Mg6ZnCrO8 [P4/mmm] by r2SCAN+U -> mean Bader charge (Mg) 1.75 e, mean Bader charge (Zn) 1.29 e, mean Bader charge (Cr) 1.42 e, mean Bader charge (O) -1.65 e